Simulation summary

cubic RuAl (ruthenium monoaluminide) (space group #221), step kink (step edge ∥ [11̄1]) on the (110) surface, unreconstructed vicinal (10 7 2̄) surface, kink spacing 12.0 Å, terrace width 8.9 Å, kink with 0.5 extra Al atoms relative to bulk and terraces by DFT (PBEsol) (remark: not checked against measurements; not converged with the slab's thickness or the k-mesh; negative in at least one functional, perhaps from numerical error or the kinks' interaction; may include a rearrangement that the flat terrace's cell can't make; depends on the convention for the step's length, here its perpendicular projection) => kink formation energy with chemical potentials halfway between the elemental limits -454 meV